Calculated properties

With ωB97M-V on a saddle from the learned potential OrbMol-v2, we obtain for the gas-phase ligand exchange Ir(Me-amd)(CO)2 + Al(CH3)3 → Ir(CH3)(CO)2 + Al(Me-amd)(CH3)2 (Me-amd: N,N'-dimethylacetamidinate) (remark: not checked against measurements; DFT didn't confirm this saddle) a saddle-point electronic energy relative to the reactant asymptote on the singlet PES (step 2 of 2) of -145.5 kJ mol⁻¹.

Calculations on the abstraction W(CH3)6(g) + Cl(g) → W(CH2)(CH3)5(g) + HCl(g) with ωB97M-V on a saddle from the learned potential OrbMol-v2 (remark: not checked against measurements; DFT didn't confirm this saddle) yield a saddle-point electronic energy relative to the reactant asymptote on the doublet potential energy surface of -22.5 kJ mol⁻¹.

Calculations on gas-phase Rh(hfac)(CO)2 + N2H4 ⟶ Rh(NH2NH)(CO)2 + Hhfac (Hhfac: hexafluoroacetylacetone (enol), hfac: hexafluoroacetylacetonate) with PBE0-D3(BJ) on a saddle from the learned potential OrbMol-v2 (remark: not checked against measurements; DFT didn't confirm this saddle) yield a saddle-point electronic energy relative to the reactant asymptote on the singlet PES (step 2 of 2) of 11.8 kJ mol⁻¹.